DFT results

Formula	System	Method	Remark	Forward intrinsic coercive field (maximum-slope estimate from the switching path) [MV/cm]	Intrinsic coercive field from the maximum slope of the switching path, backward [MV/cm]
ZrO₂ (Pca2₁) doped with Ge at 6.25% of the cation sublattice	(111) film, -2% biaxial strain, Zr₃₀Ge₂O₆₄ SQS cell, homogeneous polarization switching with polar and spacer layers interchanged	r2SCAN+rVV10	this method missed its lab check; the path passes a structure below both polar states; probably an upper bound; real films switch at far lower fields	7.3	7.9
polar orthorhombic (Pca21) HfO2 with Si on 6.25% of the cation sites, with the dopants filling adjacent cation planes in turn, normal to the polar phase's b axis	stress-free, Hf30Si2O64 cell, uniform polarization reversal with the polar and spacer layers swapping roles	r2SCAN meta-GGA	the same calculation in r2SCAN+rVV10 missed its lab check; real films switch at far lower fields	3.8	3.5
ZrO₂ in the polar orthorhombic Pca2₁ phase with La on 12.5% of the cation sublattice, layered by filling adjacent cation planes ⊥ b in turn, and charge-compensating vacancies on 3.12% of O sites	Zr₂₈La₄O₆₂ simulation cell under stress-free conditions, homogeneous 180° switching with the roles of the ferroelectric and spacer layers reversed	DFT-LDA	the same calculation in r2SCAN+rVV10 missed its lab check; real films switch at far lower fields	6.4	1.9
Mg and Ti co-doped wurtzite Al₀.₆₇Sc₀.₃₃N (8.33% and 8.33% of cation sites, respectively)	0 GPa, one Al₂₄Sc₁₆Ti₄Mg₄N₄₈ quasirandom supercell, spatially uniform +P to −P switching through P6_3/mmc	r2SCAN meta-GGA	the same calculation in r2SCAN+rVV10 missed its lab check; real films switch at far lower fields	6.0	5.3
HfO₂, polar orthorhombic Pca21 structure, O sublattice 1.56% vacant with no charge compensation	(001) film at +2% biaxial strain, Hf32O63 cell, uniform polarization reversal with oxygen crossing the cation planes, through Pbcm	DFT (PBEsol)	the same calculation in r2SCAN+rVV10 missed its lab check; real films switch at far lower fields	16.0	16.1
polar orthorhombic (Pca21) HfO2 with Mo on 12.5% of the cation sites and compensating vacancies on 6.25% of the cation sites	stress-free, one quasi-random Hf26Mo4O64 cell, uniform polarization reversal with the polar and spacer layers swapping roles	DFT (PBEsol)	the same calculation in r2SCAN+rVV10 missed its lab check; real films switch at far lower fields	12.1	6.5
polar orthorhombic (Pca21) ZrO2 with Ti on 6.25% of the cation sites	(001) film at -2% biaxial strain, one quasi-random Zr30Ti2O64 cell, uniform polarization reversal with oxygen crossing the cation planes, through Pbcm	r2SCAN meta-GGA	the same calculation in r2SCAN+rVV10 missed its lab check; real films switch at far lower fields	13.5	13.5
La,Gd-codoped polar orthorhombic (Pca2_1) HfO₂ with La on 6.25% and Gd on 6.25% of the cation sites and compensating vacancies on 3.12% of the O sites	no applied stress, Hf₂₈La₂Gd₂O₆₂ quasirandom supercell (one configuration), homogeneous reversal via polar-spacer layer interchange	r2SCAN meta-GGA	the same calculation in r2SCAN+rVV10 missed its lab check; includes an atom's hop to another site; real films switch at far lower fields	13.6	8.6
wurtzite AlN with a Sc cation site fraction of 16.7% and every dopant column along c fully occupied	stress: 0, cell: Al₄₀Sc₈N₄₈, polarization switching: homogeneous, path: via layered hexagonal	r2SCAN meta-GGA	the same calculation in r2SCAN+rVV10 missed its lab check; real films switch at far lower fields	25.1	25.1
Al₀.₆₇Sc₀.₃₃N (wurtzite), Y content 8.33% of cation sites	(0001) film, +1% biaxial strain, Al₂₈Sc₁₆Y₄N₄₈ SQS cell, homogeneous polarization switching via the h-BN-like structure	DFT-LDA	the same calculation in r2SCAN+rVV10 missed its lab check; real films switch at far lower fields	14.1	14.0
cation-codoped polar orthorhombic ZrO₂ containing La (3.12% of cation sites) and Nb (3.12% of cation sites)	stress-free, single Zr₃₀LaNbO₆₄ special quasirandom structure, collective polarization reversal through the Pbcm intermediate with oxygen crossing the cation planes	r2SCAN+rVV10	this method missed its lab check; real films switch at far lower fields	13.5	13.8
cation-codoped polar orthorhombic ZrO₂ containing La (12.5% of cation sites) and Ta (12.5% of cation sites)	no applied stress, Zr₂₄La₄Ta₄O₆₄ quasirandom supercell (one configuration), homogeneous reversal via polar-spacer layer interchange	r2SCAN meta-GGA	the same calculation in r2SCAN+rVV10 missed its lab check; the polar phase is strongly distorted; real films switch at far lower fields	3.4	4.1
polar orthorhombic (Pca21) HfO₂ with Yb on 12.5% of the cation sites and compensating vacancies on 3.12% of the O sites	stress-free, single Hf₂₈Yb₄O₆₂ special quasirandom structure, collective polarization reversal through the Pbcm intermediate with oxygen crossing the cation planes	r2SCAN+rVV10	this method missed its lab check; real films switch at far lower fields	24.4	32.3
polar orthorhombic (Pca21) HfO2 with Ce on 12.5% of the cation sites, with the dopants clustered on neighbouring sites	stress-free, Hf28Ce4O64 cell, uniform polarization reversal with the polar and spacer layers swapping roles	DFT (PBEsol)	the same calculation in r2SCAN+rVV10 missed its lab check; another path to the same state is lower; real films switch at far lower fields	13.7	12.7
polar orthorhombic (Pca21) ZrO2 with Y on 6.25% of the cation sites and compensating vacancies on 1.56% of the O sites	(001) film at 0% biaxial strain, one quasi-random Zr30Y2O63 cell, uniform polarization reversal through the tetragonal structure	r2SCAN+rVV10	this method missed its lab check; real films switch at far lower fields	7.7	5.4
ZnO (wurtzite), Mg content 33.3% of cation sites	(0001) film, -2% biaxial strain, Zn₃₂Mg₁₆O₄₈ SQS cell, homogeneous polarization switching via the h-BN-like structure	DFT (PBEsol)	the same calculation in r2SCAN+rVV10 missed its lab check; real films switch at far lower fields	36.4	35.8
polar orthorhombic (Pca21) ZrO2 with La on 6.25% of the cation sites, Si on 3.12% of the cation sites and compensating vacancies on 1.56% of the O sites	stress-free, one quasi-random Zr29La2SiO63 cell, uniform polarization reversal through the tetragonal structure	r2SCAN+rVV10	this method missed its lab check; probably an upper bound; real films switch at far lower fields	9.5	7.2
Y,Ge-codoped polar orthorhombic (Pca2_1) ZrO₂ with Y on 6.25% and Ge on 3.12% of the cation sites and compensating vacancies on 1.56% of the O sites	fully relaxed, one Zr₂₉Y₂GeO₆₃ SQS, uniform switching through the tetragonal P4_2/nmc structure	r2SCAN+rVV10	this method missed its lab check; real films switch at far lower fields	9.1	6.3
polar orthorhombic (Pca21) HfO₂ with La on 6.25% of the cation sites and F on 3.12% of the anion sites	no applied stress, Hf₃₀La₂O₆₂F₂ quasirandom supercell (one configuration), homogeneous reversal via polar-spacer layer interchange	DFT (PBEsol)	the same calculation in r2SCAN+rVV10 missed its lab check; real films switch at far lower fields	13.7	9.1
polar orthorhombic (Pca21) Hf0.5Zr0.5O2 with Pb on 9.38% of the cation sites and compensating vacancies on 4.69% of the O sites	stress-free, one quasi-random Zr15Hf14Pb3O61 cell, uniform polarization reversal with oxygen crossing the cation planes, through Pbcm	DFT-LDA	the same calculation in r2SCAN+rVV10 missed its lab check; real films switch at far lower fields	14.3	15.5
Y,Sc-codoped polar orthorhombic (Pca2_1) HfO₂ with Y on 3.12% and Sc on 3.12% of the cation sites and compensating vacancies on 1.56% of the O sites	fully relaxed, one Hf₃₀YScO₆₃ SQS, uniform switching through the tetragonal P4_2/nmc structure	r2SCAN+rVV10	this method missed its lab check; real films switch at far lower fields	15.8	14.8
polar orthorhombic (Pca21) ZrO₂ with Al on 6.25% of the cation sites and compensating vacancies on 1.56% of the O sites	film orientation (001), biaxial strain +2%, one Zr₃₀Al₂O₆₃ SQS, switching path: uniform, via Pbcm, oxygen through the cation planes	r2SCAN+rVV10	this method missed its lab check; the polar phase is strongly distorted; real films switch at far lower fields	15.6	17.4
polar orthorhombic HfO₂ containing Zr on 25% of the cation sites in a planar arrangement, adjacent cation planes normal to the b axis being filled in turn	Hf₂₄Zr₈O₆₄ simulation cell under stress-free conditions, homogeneous 180° switching with the roles of the ferroelectric and spacer layers reversed	DFT (PBEsol)	the same calculation in r2SCAN+rVV10 missed its lab check; another path to the same state is lower; real films switch at far lower fields	17.0	16.9
polar orthorhombic (Pca21) ZrO₂ with Al on 6.25% of the cation sites and compensating vacancies on 1.56% of the O sites	stress-free, single Zr₃₀Al₂O₆₃ special quasirandom structure, collective polarization reversal through the Pbcm intermediate with oxygen crossing the cation planes	r2SCAN+rVV10	this method missed its lab check; real films switch at far lower fields	15.8	12.4